Compound; Symmetry; Method; Calculated band gap [eV]
AgO₄Re; I4₁/a; HSE06; 3.42